Calculations on the Mn_Mg defect in Mg1 O1 in Fm-3m (charge +1, spin 2, about D4h symmetry, nucleus: Mg with 6 O at 2.07 to 2.12 Å, 2.99 Å from the atom with the most spin, mean of 4 alike) with PBEsol on HSE06 geometries yield a CQ(²⁵Mg) of 1.06 MHz and a spin-up minus spin-down electron count in the atom's Voronoi cell of 0.003 electrons.